Simulation summary

Crystal, Symmetry, System, Theory, Remark, Result
Gd6CoCl10, P-1, -, r2SCAN+rVV10, -, theoretical lowest direct bandgap 0.44 eV
Th2IrTe, P6_3/mmc, -, GGA-PBE, -, volume per atom 29.6 Å³ per atom
BeCO3, Cc, -, r2SCAN meta-GGA, -, high-frequency dielectric constant ε∞ (r2SCAN) 2.32
CsNaSe, P4/nmm, -, HSE06 hybrid DFT, -, theoretical electronic band gap 3.01 eV
Li5CuTl2Pb, P3m1, non-spin-polarized, r2SCAN meta-GGA, -, heat of formation -0.25 eV per atom
ReMn3C, P4/mmm, -, r2SCAN meta-GGA, -, heat of formation -0.04 eV per atom
Tl3SbSe3, R3m, -, HSE06 hybrid DFT, -, theoretical electronic band gap 0.61 eV
Mn2As, Pm, -, r2SCAN meta-GGA, the magnetic order is undecided, magnetic moment per atom 0.00 μB/atom